DFT results

Calculations on Zn3S2Se [P63mc] (at 2 GPa) with SevenNet-l3i5 (machine-learned potential) yield a volume of 21 Å³ per atom.
Calculations on hexagonal Co4PdNi [P-6m2] with r²SCAN+SOC yield a density of states within about 0.2 eV of the Fermi level of 0.579 states/eV per atom, a largest spin moment on one atom of 1.941 μB and a largest orbital moment on one atom, in size of 0.078 μB.
With PET-OMat-S (machine-learned potential), we obtain for tetragonal MgY2 [I4/mmm] a volume of 29 Å³ per atom.
With DFT-LDA, we obtain for antifluorite Mg2Ge [Fm-3m] a computed smallest direct gap of 1.251 eV. Experimentally, it has a smallest direct gap of 1.64 eV (antifluorite, E0 transition at k = 0, tentative assignment, electroreflectance).
Calculations on orthorhombic TiCr2B4 [Immm] with r²SCAN yield a volume of 8 Å³ per atom.
Calculations on orthorhombic Sc2PSe [Pmmn] with GGA-PBEsol yield a density of states within about 0.2 eV of the Fermi level of 0.325 states/eV per atom.
Calculations on tetragonal CsAu2PO4 [I-42m] with DFT-LDA yield a density of states within about 0.2 eV of the Fermi level of 0.133 states/eV per atom.
With MACE-MPA-0 (machine-learned potential), we obtain for Ti4RuZn [P4/mmm] an elastic constant C44 of 77.78 GPa, a Poisson's ratio (Hill average) of 0.303, a longitudinal speed of sound in a polycrystal of 5.976 km/s, a transverse speed of sound in a polycrystal of 3.176 km/s and an elastic Debye temperature of 420.5 K.